Computed values

hexagonal lanthanum(III) oxide, point defect Zn$_\text{La}$, -2 charge state, S = 1/2, symmetry close to Cs by hybrid DFT (HSE06) (remark: this charge is never the stable one) → sum of La atomic spin populations 0.15 electrons, sum of O atomic spin populations 0.37 electrons, sum of Zn atomic spin populations 0.48 electrons